HfSi₅N₈ [I4̄, tetragonal]
functional: PET-MAD-S 1.6 (machine-learned potential)
bulk modulus: 239 GPa

PdNi₃ [Cmmm, orthorhombic]
functional: EAM (force field)
bulk modulus: 156 GPa